Computed values

At the r2SCAN meta-GGA level, KZn(BH4)3 in R3, rhombohedral shows a principal component of the electric field gradient at the potassium site of -1.45 ×10²¹ V/m², an asymmetry parameter of the electric field gradient at K of 0.00, a magnitude of the K quadrupole coupling constant of 2.12 MHz, a highest-frequency K NQR line of 1.06 MHz, a principal component of the electric field gradient at the zinc site of 7.79 ×10²¹ V/m² and an asymmetry parameter of the electric field gradient at Zn of 0.00.
According to r2SCAN+rVV10, AlNbCl8 in Cmcm, orthorhombic has a principal component of the electric field gradient at the aluminum site of 2.42 ×10²¹ V/m², an asymmetry parameter of the electric field gradient at Al of 0.91, a magnitude of the Al quadrupole coupling constant of 8.58 MHz, a highest-frequency Al NQR line of 2.30 MHz, a principal component of the electric field gradient at the niobium site of -10.1 ×10²¹ V/m² and an asymmetry parameter of the electric field gradient at Nb of 0.44.